Simulation summary

MgZn4S3Te2 (Imm2); vdW-DF-C09; formation enthalpy: -0.7 eV/atom